{"formula": "SiClCH3 adsorbed on Si-terminated tetragonal MoSi2(112)", "xc": "rev-vdW-DF2", "shortest bond between an Si atom of the adsorbate and an Si atom of the surface [Å]": 2.28, "minimum bond length from adsorbed-species silicon to surface molybdenum [Å]": 2.58, "C–H bond length in the adsorbate [Å]": 1.10, "C–Si bond length in the adsorbate [Å]": 1.88, "Si–Cl bond length in the adsorbate [Å]": 2.12}
{"formula": "Si3H8 surface species on a NbSi2(10-12) slab with silicon termination", "xc": "rev-vdW-DF2", "remark": "some starts fell apart, so it may be short-lived", "shortest bond between an Si atom of the adsorbate and an Si atom of the surface [Å]": 2.52, "minimum bond length from adsorbed-species silicon to surface niobium [Å]": 2.66, "minimum bond length from adsorbed-species hydrogen to surface niobium [Å]": 1.89, "longest intra-adsorbate Si-H bond length [Å]": 1.73, "longest intra-adsorbate Si-Si bond length [Å]": 2.47}
{"formula": "SiCl2CH3 on Ni/Si-terminated NiSi(111)", "xc": "rev-vdW-DF2", "shortest bond between an Si atom of the adsorbate and an Si atom of the surface [Å]": 2.36, "C–H bond length in the adsorbate [Å]": 1.10, "C–Si bond length in the adsorbate [Å]": 1.86, "longest intra-adsorbate Si-Cl bond length [Å]": 2.09}
{"formula": "SiCl2F adsorbed on the silicon-terminated (021) face of the C49 polymorph of TiSi2 (a axis shortest, b axis longest)", "xc": "rev-vdW-DF2", "shortest bond between an Si atom of the adsorbate and an Si atom of the surface [Å]": 2.34, "F–Si bond length in the adsorbate [Å]": 1.62, "Si–Cl bond length in the adsorbate [Å]": 2.06}
{"formula": "SiFI adsorbed on Si-terminated ZrSi2(021) (axes c < a < b)", "xc": "rev-vdW-DF2", "shortest bond between an Si atom of the adsorbate and an Si atom of the surface [Å]": 2.39, "minimum bond length from adsorbed-species silicon to surface zirconium [Å]": 3.31, "F–Si bond length in the adsorbate [Å]": 1.62, "Si–I bond length in the adsorbate [Å]": 2.52}
{"formula": "SiH3SiH2SiH2 adsorbed on Si-terminated Mo3Si(110)", "xc": "rev-vdW-DF2", "remark": "an adsorbate has partly split", "shortest bond between an Si atom of the adsorbate and an Si atom of the surface [Å]": 2.32, "minimum bond length from adsorbed-species silicon to surface molybdenum [Å]": 2.51, "minimum bond length from adsorbed-species hydrogen to surface molybdenum [Å]": 1.82, "longest intra-adsorbate Si-H bond length [Å]": 1.71, "longest intra-adsorbate Si-Si bond length [Å]": 2.67}